Calculated properties

Task: estimate the r2SCAN + T-matrix and Boltzmann transport result for the Sb_{Ge} defect in rutile germanium(IV) oxide (P4₂/mnm) (1E20 defects/cc, defect charge +1, free-carrier scattering off) (remark: this method missed its lab check on dopants that give free carriers; the defect's scattering is probably a little low).
Answer: average inverse relaxation time for phonon-defect scattering at 1.5 THz (force-constant change ΔK only) 0.065 ns⁻¹, average inverse relaxation time for phonon-defect scattering at 2 THz (force-constant change ΔK only) 0.18 ns⁻¹, average inverse relaxation time for phonon-defect scattering at 3 THz (force-constant change ΔK only) 0.85 ns⁻¹, average inverse relaxation time for phonon-defect scattering at 4 THz (force-constant change ΔK only) 3.9 ns⁻¹, average inverse relaxation time for phonon-defect scattering at 6 THz (force-constant change ΔK only) 16 ns⁻¹ and average inverse relaxation time for phonon-defect scattering at 8 THz (force-constant change ΔK only) 23 ns⁻¹

Task: estimate the r2SCAN on r2SCAN+rVV10 geometries result for a C atom (in CH3O; bonded to 3 H and O) of reacted Si(nPr)(OMe)3 (split into C5H13O2Si (on Mo) and CH3O (on Mo)) on pristine Mo(110) (at a coverage of 0.65/nm²) (remark: other products may be lower).
Answer: net Bader charge of the carbon atom in the ground state 0.38 e, Bader charge of C with the core hole (hole charge included) -0.67 e and Bader electrons gained by the adsorbate upon core-hole creation (overestimates the charge transfer) 0.53

Q: What does one-shot HSE06 on r2SCAN+rVV10 orbitals and geometries give for an isolated slab with 6 metal-atom layers built from bulk ferroelectric Pca21 ZrO₂ in the (001) orientation (P along [001], double-sided H₂O adsorption (3 per face) with 1 H⁺ removed at P+ and re-adsorbed at P−, all per 27 Å² cell) (remark: not checked against measurements; rough, as the bare film leaves this phase)?
A: The total adsorption energy E_ads of H₂O per cell, referenced to the clean film (negative = exothermic) is -6.063 eV.

Q: What does rev-vdW-DF2 give for solid Ga(C7H9N)Cl2H (C7H9N has SMILES Cc1cncc(C)c1) (crystalline molecular solid, P21/c symmetry, primitive-cell Z = 4)?
A: The mean Ga-Cl bond length is 2.212 Å, the mean Ga-N bond length is 2.020 Å, the shortest intermolecular Cl···H distance is 2.83 Å, the nearest C–C distance between neighbouring molecules is 3.38 Å, the shortest intermolecular Cl···C distance is 3.47 Å and the shortest intermolecular Ga···Cl distance is 4.17 Å.

Q: What does RPBE give for a single Mo adatom on bare TiN(100) (remark: the same calculation in r2SCAN+rVV10 missed its lab check on barriers; the program warned about an electronic state; functionals disagree on its spin)?
A: The lowest-barrier direction's hop activation energy is 0.387 eV.

Task: estimate the ωB97X-D3(BJ) result for gaseous Ni(C2H4)(CO)3⁻ (doublet, in loosely held pieces, anion of: tricarbonyl(ethylene)nickel).
Answer: Hirshfeld charge on Ni -0.19 e and Hirshfeld Nα − Nβ for the Ni atom 0.09

Task: estimate the r²SCAN result for tetragonal (P42/nmc) ZrO2 with Mg on 6.25% of the cation sites and compensating vacancies on 3.12% of the O sites (stress-free, one quasi-random Zr30Mg2O62 cell) (remark: not checked against measurements).
Answer: calculated bandgap energy (counting any defect levels) 4.52 eV

Q: What does ωB97X-D3(BJ) give for the gas-phase ligand exchange Pt(CH3)2(cod) + AlCl3 → Pt(CH3)(cod)Cl + Al(CH3)Cl2 (cod: 1,5-cyclooctadiene)?
A: The Pt-Cl distance (new bond, first product) is 2.31 Å, the Mayer bond order (MBO) of the newly formed Pt–Cl bond in the first product is 0.78, the Hirshfeld charge of Pt in the first product is 0.39 e, the length of the newly formed Al–C bond in the second product is 1.93 Å, the Mayer bond order of the new Al-C bond in the second product is 1.13 and the q_Hirshfeld(Al) in product 2 is 0.56 e.

Q: What does r2SCAN+rVV10 give for a C atom (in C4H9Cl2HfO; bonded to O and 3 C) of the adsorbed product of the step O-HfCl3* + tBuOH → O-HfCl2(OtBu)* + HCl (earlier: HfCl4 binds at O-H and loses Cl as HCl) on α-cristobalite SiO2(101) with 4.9 single silanols per nm² (coverage 0.61 per nm²) (remark: the product may have lower forms)?
A: The bonded C–O distance is 1.45 Å, the d(C–C) is 1.52 Å and the vertical distance above the highest heavy atom of the adsorbate-free surface is 2.2 Å.

Task: estimate the r2SCAN+rVV10 result for the reaction H2O(g) → OH* + H* (dissociative adsorption; OH goes to the Si atom and H to the Ge atom) at the two atoms of one dimer (bare Si and bare Ge) on clean Si(001)-(2×1) surface (surface cell area 2.36 nm²) (remark: this method missed its lab check on barriers).
Answer: activation energy from the adsorbed state 0.53 eV, apparent barrier referenced to separated reactants -0.42 eV and Ea,rev 1.87 eV

Q: What does HSE give for the Co_{Ge} defect in alpha-germanium (net spin moment: 1 μB for charge 0, 2 μB for charge -1) (remark: may be a broken-symmetry spin state; depends on the cell's size; from an extrapolated curve; such barriers missed their lab check, and real ones can be far lower)?
A: The height of the crossing point above the initial-state minimum in the configuration coordinate diagram, electron capture at q = 0 is 2.32 eV and the classical activation energy for hole capture at charge -1, from the CC diagram is 0.20 eV.

Task: estimate the ωB97M-V//PBE0-D3(BJ) result for the gas-phase reaction Se(NiPr2)2 → Se(NHiPr)(NiPr2) + propene (remark: not checked against measurements).
Answer: enthalpy of reaction at 298 K 58.7 kJ/mol, Gibbs free energy of reaction at 298 K and 1 bar 1 kJ/mol, Gibbs free energy of reaction at 500 K and 1 bar -38 kJ/mol and Gibbs free energy of reaction at 700 K and 1 bar -77 kJ/mol

Task: estimate the r2SCAN-D4//ωB97X-D3(BJ) result for the dissociation of WSCl₃ into WSCl₂ and Cl in the gas phase (remark: not checked against measurements; a ground state's spin is unsure).
Answer: energy required to break the bond at T = 0 K 3.95 eV

Q: What does harmonic transition-state theory on rev-vdW-DF2 give for NHN* dissociation to N₂* + H* at the (111) surface of nickel (remark: this method missed its lab check on barriers)?
A: The 200 °C forward rate constant, log10(k/s⁻¹) is 7.2, the 300 °C forward rate constant, log10(k/s⁻¹) is 8.3, the 400 °C forward rate constant, log10(k/s⁻¹) is 9.0 and the 300 °C reverse rate constant per site at unit coverages, log10(k/s⁻¹) is -2.4.

Task: estimate the B2GP-PLYP-D3(BJ)//ωB97X-D3(BJ) result for the gas-phase dissociative ionization e⁻ + SiH2(nPr) → SiH2 + nPr⁺ (rearranged) + 2 e⁻ (remark: not checked against measurements).
Answer: thermochemical threshold at 0 K 9.83 eV

Task: estimate the r2SCAN+rVV10 result for a C atom (in C9H24HfN3; bonded to 3 H and C; one of 3 alike) of the adsorbed product of the step N-H* + Hf(NEtMe)4 → N-Hf(NEtMe)3* + HNEtMe on AlN(101̄0) with one NH₂ on each surface Al atom and one H on each surface N atom (at a coverage of 1.08/nm²) (remark: the product may have lower forms).
Answer: bonded C–H distance 1.09 Å, d(C–C) 1.53 Å and vertical distance above the highest heavy atom of the adsorbate-free surface 2.6 Å

Task: estimate the r2SCAN+rVV10 result for the reaction O-H* + MoO2Cl2 → O-MoO2Cl* + HCl at a full inhibitor layer of butanethiol (bound by BuSH + OH* → C4H9S* + H2O; 3.3 per nm²), less one molecule per cell, on amorphous HfO₂ with 6.7×10¹⁴ OH/cm² (1.19 nm² surface unit cell) (remark: one patch of a glass that a learned potential made).
Answer: reacting H–Cl bond distance at the saddle point 1.74 Å, reacting Mo–O bond distance at the saddle point 1.93 Å, reacting O–H bond distance at the saddle point 1.06 Å and reacting Mo–Cl bond distance at the saddle point 3.19 Å

Q: What does r²SCAN give for interstitial F in amorphous In-Ga-Zn-O with an In:Ga:Zn atomic ratio of 1:4:1 (Q = -1, fluoride ion, CN = 2, F–Ga/F–Zn distances 1.96/2.11 Å) (remark: a learned potential made the glass)?
A: The harmonic frequency of the defect's highest localized mode with the host clamped is 378 cm⁻¹ and the Bader charge of that F is -0.80 e.

Q: What does r2SCAN+rVV10 give for monoclinic HfO₂, space group P21/c, anion-doped with nitrogen (3.12% of anion sites) and containing 1.56% compensating oxygen vacancies (Hf₃₂O₆₁N₂ supercell, zero stress) (remark: not checked against measurements)?
A: The smallest pseudocubic lattice constant is 5.103 Å, the intermediate axis length of the pseudocubic unit cell is 5.177 Å and the maximum pseudocubic lattice parameter is 5.273 Å.

Q: What does r²SCAN give for the Alᵢ defect in Al1 Cu3 (Pmmn) (cell chosen so that a < b) (remark: a host atom left its site as it relaxed; may depend on the cell's size; another form has nearly the same energy)?
A: The point-defect relaxation volume from a 192-site supercell calculation is 26.2 Å3, the shortest defect–Cu distance is 2.53 Å and the Bader charge of the Al defect atom is 1.44 e.

Task: estimate the LAK on r2SCAN geometries result for an O atom (bonded to 2 In and 1 Ga; 2.50 Å from the defect) at an O vacancy (charge 0; the missing O was bonded to 1 In, 1 Ga and 2 Zn; nearest metals Ga at 1.7 Å, In at 1.9 Å, Zn at 2.0 Å, Zn at 2.6 Å and Ga at 2.8 Å) in amorphous phase of In-Ga-Zn-O with 2:1:3 cation stoichiometry (remark: such values missed their lab check; a learned potential made the glass; it may ionize in a larger cell).
Answer: ¹⁷O C_Q -5.38 MHz

Task: estimate the rev-vdW-DF2 result for atomic Cl adsorbed on Si-terminated tetragonal MoSi2(112) precovered with 9.7 O per nm² (1.24 nm² cell) (remark: the surface itself rearranges; the layer rearranges into a lower form than its reference; the layer has a lower arrangement that the search missed; the search may have missed a lower arrangement of the layer; may include a further rebuilding of the surface).
Answer: total net Bader charge summed over the adsorbate atoms -0.70 e, ΔΦ_ads 0.20 eV and upper end of the adsorbate's harmonic vibrational spectrum 334 cm⁻¹

Q: What does PBE0-D3(BJ) give for gaseous ZrCl3(NHEt)?
A: The dipole moment is 3.46 D, the highest occupied molecular orbital eigenvalue, ε_HOMO is -7.80 eV, the calculated ΔE_HOMO-LUMO is 5.74 eV, the zero-point energy (ZPE) is 224.6 kJ/mol, the absolute entropy at 298 K (standard state) is 451 J/(mol K) and the ω of the strongest IR band (harmonic) is 417 cm⁻¹.

Q: What does r2SCAN+rVV10 give for the etch step Cl(g) → Cl (on the site's own Si), with the surface's Si-Si (the named bond) parted (the first reaction of Cl• near the Si-Si back bond of (*Si)2SiCl2; once the site has reacted with 1 HCl) on Si(111), with one H on each top Si atom (1.15 nm² cell) (remark: its electronic state is in doubt; the etchant has already bound at the start; the saddle may be that of another motion; without the halogen atom's spin-orbit coupling)?
A: The ZPE correction to the transition-state energy (vs. separated reactants) is 0.01 eV.